DFT results

## Sn₂GaPtBa (No. 107)
PET-OMat-S (machine-learned potential) results
bulk modulus K: 58 GPa

## ramsdellite titanium dioxide, +2.4% isotropic strain within the (100) plane
hybrid DFT (HSE06) results
computed lowest direct band-gap energy E_dir: 4.150 eV
strain energy per atom: 9.474 meV/atom
mean in-plane stress σ∥ (positive = tensile): 5.360 GPa
experiment: unstrained TiO2 (anatase, I41/amd): smallest direct gap = 3.5 eV

## Sr4MgTe5 (I4/mmm)
DFT (PBEsol) results
stiffness matrix element C13: 12.98 GPa
stiffness matrix element C33: 86.59 GPa
stiffness matrix element C44: 15.42 GPa
Poisson's ratio (Voigt–Reuss–Hill average): 0.250
longitudinal sound velocity vl (polycrystalline): 3.679 km s⁻¹
transverse acoustic velocity vT in polycrystalline form: 2.124 km s⁻¹

## ordered GaP₀.₈As₀.₂ (No. 44)
DFT (r2SCAN) results
orientationally averaged effective hole mass (harmonic average): 0.246 m0
G_VRH: 56.55 GPa
polycrystalline Young's modulus (Hill): 138.8 GPa
Poisson's ratio (Voigt–Reuss–Hill average): 0.228
Vickers hardness predicted by an empirical model: 8.538 GPa

## ordered In₀.₅Al₀.₅Ge (No. 123)
DFT (r2SCAN) results
resistivity–mean free path product in the basal plane: 6.862 10⁻¹⁶ Ω m²
c-axis resistivity–mean free path product: 17.36 10⁻¹⁶ Ω m²

## La₂Mg₃Ba (No. 123), under uniaxial strain of -3% in the [110] direction
r2SCAN+D3(BJ)-ATM+SOC results
mean atomic volume: 33.4 Å3/atom

## RbLiZnO2 (P3m1)
PET-OMAD-S (machine-learned potential) results
lowest optical-branch frequency at the BZ center (negative for an imaginary mode): 86.51 cm-1
average κL at 300 K: 4.926 W/(m K)
κph(300 K) perpendicular to the c axis: 5.473 W/(m K)
lattice thermal conductivity in the c direction at 300 K: 3.831 W/(m K)
orientation-averaged phonon thermal conductivity at 300 K for isotopically pure material: 4.991 W/(m K)

## tetragonal Heusler Rh₂FeSb
DFT (PBEsol) results
computed bandgap energy: 0.00 eV